A Nb-for-Ti substitution in FeB-type TiB (1 in every 16 substituted) was studied in r²SCAN, where its cell length a equals 6.110 Å, its lattice constant b equals 3.052 Å, its unit-cell edge length c equals 4.568 Å, its doped-site bond distance d_avg, averaged over the 7 nearest neighbours equals 2.403 Å and its relative change in mean atomic volume equals 0.523 %.

Within GGA-PBE, tetragonal Ga₂AlAs₃ (I-4m2) is found to have a cell length a of 4.077 Å, a unit-cell edge length c of 17.22 Å, a ρ_calc of 4.539 g/cc, a mean NN distance of 2.490 Å and a minimum atomic pair distance r_min of 2.484 Å.

orthorhombic CaCdZn (Ima2) was studied in GGA-PBE, where its cell length a equals 4.778 Å, its lattice constant b equals 8.006 Å, its unit-cell edge length c equals 7.544 Å, its ρ_calc equals 5.015 g/cc, its mean NN distance equals 2.866 Å and its minimum atomic pair distance r_min equals 2.642 Å.

A Mg-for-Al substitution (site 5 of 5) in trigonal InAl₅N₆ (P3m1) (with 6.67% magnesium) was studied in GGA-PBEsol, where its cell length a equals 3.165 Å, its unit-cell edge length c equals 15.70 Å, its doped-site bond distance d_avg, averaged over the 4 nearest neighbours equals 2.057 Å and its relative change in mean atomic volume equals 0.789 %.